Calculated properties

(001)-oriented CaZrSi2O7 surface [C2, #5], terminated by half a layer of O over Si, from the bulk band edges | r2SCAN meta-GGA | E_vac − E_CBM: 5.1 eV
(110)-oriented NaCaAsO4 surface [Pnma, #62], terminated by 2 O over AsO, from the bulk band edges | HSE06 hybrid DFT | E_vac − E_CBM: 2.7 eV
(11-1)-oriented Au2Sb3Xe2F19 surface [P-1, #2], terminated by F over F and F, from the bulk band edges | r²SCAN+rVV10 | E_vac − E_CBM: 7.4 eV
(001)-oriented MnVF5 surface [C2/c, #15], terminated by half a layer of MnF over F, from the bulk band edges | HSE06 hybrid DFT | E_vac − E_CBM: 3.9 eV
(010)-oriented ordered InAs0.25P0.75 surface [Amm2, #38], terminated by In2AsP over In2P2, from the bulk band edges | r²SCAN+rVV10 | E_vac − E_CBM: 4.5 eV
(10-4)-oriented ReO2F3 surface [P21/c, #14], terminated by OF (out of ReO2F2) over ReOF (out of ReO2F2) and F, from the bulk band edges | HSE06 hybrid DFT | E_vac − E_CBM: 5.1 eV
(101)-oriented Sr2ZnGe2O7 surface [P-421m, #113], terminated by O (out of GeO) over Sr, O, O, Ge (out of GeO) and O, from the bulk band edges | HSE06 hybrid DFT | E_vac − E_CBM: 2.1 eV
(110)-oriented AgCuZnSiTe4 surface [I-4, #82], terminated by half a layer of AgCuTe2 over Te, from the bulk band edges | r²SCAN+rVV10 | E_vac − E_CBM: 4.7 eV
(311)-oriented half-Heusler DyPtSb surface, terminated by Pt over Sb, from the bulk band edges | HSE06 hybrid DFT (remark: 4f levels left out) | E_vac − E_CBM: 3.7 eV
NbF4 [I4/mmm], (001) surface, ending in F over NbF2, from the bulk band edges | r²SCAN+rVV10 | E_vac − E_CBM: 5.2 eV
BaMn2As2 [I4/mmm], (001) surface, ending in half a plane of Ba over As, from the bulk band edges | HSE06 hybrid DFT (remark: The ionisation energy lies outside the usual range, so it may be wrong) | E_vac − E_CBM: 0.6 eV
(100)-oriented Ruddlesden–Popper NaPrTiO4 surface, terminated by NaPrTiO4 over NaPrTiO4, from the bulk band edges | HSE06 hybrid DFT (remark: 4f levels left out) | E_vac − E_CBM: 1.6 eV
(011)-oriented Cs(NH3)OH surface [P21/c, #14], terminated by H over 2 H (out of 3 H), H (out of 3 H) and NO, from the bulk band edges | r²SCAN+rVV10 | E_vac − E_CBM: -0.3 eV
(100)-oriented Er2Cu2O5 surface [Pna21, #33], terminated by half a layer of O over Cu, Er, half a layer of O, O, 2 O, Er, Cu, Cu, Er, 2 O, O, 2 O, Er, Cu, Cu, Er, 2 O, O, 2 O, Er, Cu, Cu, Er, 2 O and O, from the bulk band edges | r2SCAN meta-GGA (remark: 4f levels left out) | E_vac − E_CBM: 4.3 eV
Cu2Al2Te3S [C2], (11-1) surface, ending in Cu over Te, from the bulk band edges | r²SCAN+rVV10 | E_vac − E_CBM: 3.8 eV
(001)-oriented β-BiNbO4 surface, terminated by O over Bi, from the bulk band edges | HSE06 hybrid DFT | E_vac − E_CBM: 3.5 eV
ThPtSn [F-43m], (100) surface, ending in ThSn over Pt, from the bulk band edges | r2SCAN meta-GGA | E_vac − E_CBM: 3.0 eV
(0001)-oriented ordered CrSe0.5S1.5 surface [P3m1, #156], terminated by S over Cr, S and Se, from the bulk band edges | HSE06 hybrid DFT | E_vac − E_CBM: 5.8 eV
(31-1)-oriented Ca2V3O8 surface [C2/m, #12], terminated by 2 O over VO, from the bulk band edges | HSE06 hybrid DFT | E_vac − E_CBM: 3.7 eV
(20-1)-oriented Ba2SrIrO6 surface [C2/m, #12], terminated by half a layer of Sr over BaO2, from the bulk band edges | r2SCAN meta-GGA | E_vac − E_CBM: 1.7 eV
(10-1)-oriented YSnF7 surface [P21/c, #14], terminated by YF2 over 3 F, from the bulk band edges | HSE06 hybrid DFT | E_vac − E_CBM: 3.1 eV
(010)-oriented Sm3InS6 surface [Pnnm, #58], terminated by Sm over S and S, from the bulk band edges | HSE06 hybrid DFT (remark: 4f levels left out) | E_vac − E_CBM: 3.6 eV
(10-10)-oriented ordered Ba0.5Sr0.5As surface [P-62m, #189], terminated by Ba over 2 As, from the bulk band edges | r²SCAN+rVV10 | E_vac − E_CBM: 2.4 eV
Mg2SeS [R-3m], (10-17) surface, ending in half a plane of Se over Mg, from the bulk band edges | HSE06 hybrid DFT | E_vac − E_CBM: 3.1 eV